monoclinic Ca₂MnBiO₆ (No. 12) was studied in DFT (r2SCAN), where its lattice constant a equals 9.550 Å, its lattice constant b equals 5.594 Å, its lattice constant c equals 5.629 Å, its density equals 5.869 g/cm³, its mean distance to the nearest neighbour equals 2.032 Å and its β of the conventional cell equals 124.1 °.